DFT results

When Eu3Sn2Se2Te3 [C2/m] is calculated with PBEsol, the Debye temperature from elastic constants is 208.2 K.

When InSnO3 [P-31m] is calculated with mTASK, the calculated Eg is 2.1 eV.

We ran r2SCAN on AgCu2VSe4 [P-42m] and found that its Debye temperature from elastic constants is 204.3 K.

We ran r2SCAN on CrNiCo4Al2 [R-3m] and found that its N(E) within ~0.2 eV of EF is 0.503 states/eV per atom, its near-EF spin polarization is 59.88 % and its largest single-site spin moment (m_max) is 1.603 μ_B.

We ran HSE12s on Mo4AgGeC2 [P-6m2] and found that its N(E) within ~0.2 eV of EF is 0.382 states/eV per atom.

When K3NaAu2As2 [Pm] is calculated with PET-OMAD-S (machine-learned potential), the wavenumber of the lowest-lying optical phonon at the Brillouin zone centre (negative if imaginary) is 47.60 cm^-1.

We ran PBEsol on Ba2RhZnSe6 [Fm-3m] (remark: doubtful) and found that its N(E) within ~0.2 eV of EF is 1.174 states/eV per atom.

When Ca4SbBr5 [C2/m] (ε_[010] = -1.5%, uniaxial) is calculated with PBEsol+D3(BJ), the CBM effective mass is 0.50 m_e.